LiNbSO (#12) by MACE-MPA-0+D3(BJ) (machine-learned potential) -> GH 56.94 GPa, polycrystalline Young's modulus (Hill) 146.6 GPa, max. Γ phonon freq. (computed cell) 653.4 1/cm, Voigt-Reuss-Hill Poisson ratio ν_VRH 0.288, longitudinal acoustic velocity (polycrystalline average) 6.317 km/s, transverse wave speed cT in a polycrystalline solid 3.449 km/s
Zr₃Ir₂NiZnAl₂ (#8), hafnium substitutional on zirconium (site 1 of 2), 1/9 substitution by PET-OMAD-S (machine-learned potential) -> energy of substitution 0.02 eV